crystal & symmetry & method & ΔE$_f$ [eV/atom] \\
\hline
NiRuB$_2$O$_6$ & R$\bar{3}$, #148 & r2SCAN+U & -1.94 \\
Pt$_2$Rh & P$\bar{3}$m1, #164 & optB86b-vdW & 0.00 \\
lead pyrotantalate (Pb$_2$Ta$_2$O$_7$) & Cmc2$_1$, #36 & DFT (r2SCAN) & -2.49 \\
TaTiBaKO$_6$ & R3m, #160 & DFT (r2SCAN) & -3.16 \\
W$_2$VTa$_2$C$_2$ & I4/mmm, #139 & DFT (PBEsol) & -0.35 \\
TiHfZn$_2$N$_4$ & P3m1, #156 & DFT (r2SCAN) & -1.07 \\
Y$_3$N$_2$F$_2$ & R$\bar{3}$m, #166 & r2SCAN+D4 & -2.87 \\
Cd$_3$HgAs$_2$Br$_2$ & Pmma, #51 & r2SCAN+rVV10 & -0.45 \\
Mg5Al6O14 & P-1 & DFT (r2SCAN) & -3.17 \\
Ca$_2$BO$_3$Cl & P2$_1$/c, #14 & DFT (r2SCAN) & -3.08 \\
W$_3$TaC$_4$ & P$\bar{6}$m2, #187 & DFT (r2SCAN) & -0.19 \\
GeSeS & Pmmn, #59 & r2SCAN+D4 & -0.31 \\